DFT results

## Ca6Eu [R-3, rhombohedral], -1.2% biaxial strain parallel to (0001)
DFT (PBEsol) results
cell volume per atom: 39 Å³ per atom

## LuNi5 [P6/mmm, hexagonal], +3% [0001] uniaxial strain, lateral dimensions fixed
r2SCAN meta-GGA results
total magnetic moment per atom: 0.3 μ_B/atom

## CrTa2 [I4/mmm, tetragonal], +0.5% [110] uniaxial strain
v2-sregTM results
mean density of states in a window of roughly ±0.2 eV centred on E_F: 1.157 states/eV per atom
mean magnitude of the group velocity on the Fermi surface: 3.696 10⁵ m/s

## SrLaFeSnO6 [Pc]
DFT (PBEsol) results
remark: not the ground state; without LO-TO splitting
top zone-centre optical mode: 657 cm-1

## scheelite-type MoO4Sr
HSE06+BSE results
exciton binding energy (lowest direct state): 1.689 eV
lowest bright exciton energy: 3.871 eV
589 nm refractive index with excitonic contributions included: 2.057
experimental value: refractive index 1.94 (scheelite, single crystal)

## FeGeOS [P4/nmm, tetragonal]
PBEsol+SOC results
total magnetic moment per atom: 0.9 μ_B/atom

## Cd4S3 [R-3m]
r2SCAN meta-GGA results
cell volume per atom: 21 Å³ per atom

## FeAuSb4 [P2/m], +3% biaxial strain in the (001) plane
r2SCAN meta-GGA results
mean density of states in a window of roughly ±0.2 eV centred on E_F: 0.577 states/eV per atom
strain energy per atom: 22.53 meV/atom
direction-averaged in-plane stress σ_ip (positive for tension): 4.821 GPa

## ordered WTe1.75Se0.25 [Cm, monoclinic]
r2SCAN+rVV10 results
CBM effective mass: 0.62 m₀

## AuPdV2 [P4/mmm, tetragonal], constrained to the V2PdCu lattice
PET-OMat-S (machine-learned potential) results
elastic stiffness constant C44: 162.2 GPa
ν_H: 0.322

## Rb2Sc2Bi2S [I4/mmm]
r2SCAN meta-GGA results
mean density of states in a window of roughly ±0.2 eV centred on E_F: 0.200 states/eV per atom

## BaRh3Zn2 [P6/mmm, hexagonal], -2.4% biaxial strain parallel to (0001)
DFT-LDA results
calculated E_g: 0.0 eV